DFT results

When Mo2Nb2S3Se2Te3 (Pm, No. 6) is calculated with DFT-LDA (remark: doubtful: it includes the strain energy of another functional's geometry), the energy of mixing from Mo4S3Se2Te3 and Nb4S3Se2Te3 in the Pm structure is -12.85 meV/atom.